Computed values

1. MgO (Fm-3m), N on O's site next to a vacancy of Mg, charge 0, spin 1/2, about Cs symmetry, nucleus: Mg with 5 O at 1.96 to 2.14 Å and 1 N at 2.10 Å, 2.1 Å from the atom with the most spin: r2SCAN on HSE06 geometries (remark: this charge is never the stable one; the isotropic part lacks core polarization) isotropic part of the ²⁵Mg hyperfine tensor 4.44 MHz, ²⁵Mg axial hyperfine parameter b (A∥ = a + 2b) -1.27 MHz